{"formula": "trigonal V3WAl2C2", "sg": "P3m1, trigonal", "case": "Mo at the vanadium position (site 3 of 3), site fraction 1/12", "xc": "DFT-HSE06", "DOS near E_F (about ±0.4 eV) [states/eV per atom]": 0.421}
{"formula": "W3MoSi8", "sg": "Cmmm", "xc": "LAK", "DOS near E_F (about ±0.4 eV) [states/eV per atom]": 0.092}
{"formula": "tetragonal CaLaY2Ru", "sg": "P4/mmm, tetragonal", "case": "neutral Ca on the La site, supercell size: 30 atoms", "xc": "BEEF-vdW", "DOS near E_F (about ±0.4 eV) [states/eV per atom]": 1.014}
{"formula": "monoclinic Ba4Ge2O", "sg": "P21/m, monoclinic", "case": "As at the Ge position (site 2 of 2), doped with 25% arsenic", "xc": "DFT-r2SCAN", "DOS near E_F (about ±0.4 eV) [states/eV per atom]": 0.373}